Simulation summary

With DFT-HSE06, we obtain for a manganese-for-hafnium substitution in monoclinic hafnium oxide (charge +2, spin 5/2, about C1 symmetry, nucleus: O with 3 Hf at 2.14 to 2.20 Å, 2.92 Å from the atom with the most spin) an isotropic ¹⁷O hyperfine coupling a of -9.92 MHz, an axial ¹⁷O hyperfine coupling b (A∥ = a + 2b) of -24.0 MHz, a quadrupole coupling eQVzz/h of ¹⁷O of -12.6 MHz, a field-gradient asymmetry η of 0.03, a net spin on the atom (in its Voronoi cell) of 0.767 electrons and a net s spin on the atom (in its PAW sphere) of 0.012 electrons.
Calculations on a boron-for-silicon substitution next to a nitrogen-for-oxygen substitution in α-quartz silica (charge +1, spin 1/2, about C1 symmetry, nucleus: O with 1 N at 1.33 Å and 1 Si at 1.75 Å, 1.33 Å from the atom with the most spin) with r2SCAN on HSE06 geometries (remark: in a test radical the isotropic part was over 25% off the all-electron value) yield an isotropic ¹⁷O hyperfine coupling a of -50.2 MHz and an axial ¹⁷O hyperfine coupling b (A∥ = a + 2b) of -47.3 MHz.